DFT results

Compound	Space group	Case	Method	Remark	Result	measured
SmMoO4Cl	C2/m	-	r²SCAN+rVV10	-	shear modulus 16 GPa; Young's modulus 46 GPa	-
Zr₃TiN₄ (zirconium titanium nitride)	Pm-3m	-	DFT (r2SCAN)	-	calculated band gap 0.00 eV	-
Ca-Au compound Ca₃Au₄	R-3	-	r²SCAN+rVV10	-	elongation of the equilibrium shape 1; flatness of the equilibrium shape 1; share of the equilibrium shape on its main form of face 31 %; mean surface energy of the equilibrium shape 0.92 J/m²; formation energy of a 5 nm particle -0.622 eV per atom; sphericity of the equilibrium shape 0.96	-
AgPbSbTe₃	Imm2	-	r²SCAN+rVV10	-	density 7.56 g/cm³; energy above competing phases 41 meV/atom; cohesive energy 2.94 eV/atom; states at Fermi level 0.12 per eV per atom	-
Sc₂GeS	I4₁/amd	-	r²SCAN+rVV10	-	net moment 0.00 μB/atom	-
Mg₄Mn₅Te₃O₁₈ (001) surface	P-1	-	DFT (r2SCAN)	may be polar	surface energy 0.93 J/m2	-
AgCu₂AsTe₄ (102) surface	I-42m	-	the study of adsorption in HSE06+D4 (starting from r²SCAN's structures)	-	adsorption energy of O by HSE06+D4 1.43 eV; adsorption energy of S by HSE06+D4 -0.26 eV; adsorption energy of O less that of S by HSE06+D4 1.689 eV	-
Y₃Se₂ (yttrium selenide)	R-3m	(01-12) face	DFT (r2SCAN)	-	surface energy 0.91 J/m2	-
tavorite-type NaFe(SO₄)F	-	-	r²SCAN+U (on a learned potential's structures, which DFT didn't relax again where its forces were small, with any size correction from that potential's own relaxations)	-	migration barrier for interstitial Cu along the easiest path 0.316 eV	-
Ti6C3N2H	C2/m	-	DFT (r2SCAN)	-	volume 9.9 Å³/atom	-
NiTh₄S₃ (nickel thorium sulfide)	I4/mmm	-	r²SCAN+rVV10	-	elongation of the equilibrium shape 1; flatness of the equilibrium shape 1.02; mean surface energy of the equilibrium shape 1.24 J/m²; formation energy of a 5 nm particle -1.423 eV per atom; sphericity of the equilibrium shape 0.87; share of the equilibrium shape on {001} 24 %	-
chalcopyrite CuAlSe₂	-	-	DFT (r2SCAN)	-	density 4.77 g/cm³; energy above competing phases -37 meV/atom; cohesive energy 3.89 eV/atom	density 4.7 g/cm³ (chalcopyrite)